Simulation summary

| Compound | Case | Theory | Shortest Au–Ge separation, defect charge +1 [angstrom] | Distance of the Au atom from the lattice site, charge +1 [angstrom] | Shortest Au–Ge separation, defect charge 0 [angstrom] | Distance of the Au atom from the lattice site, charge 0 [angstrom] |
|---|---|---|---|---|---|---|
| germanium-I | Au_Ge defect | r²SCAN | 2.44 | 0.13 | 2.42 | 0.11 |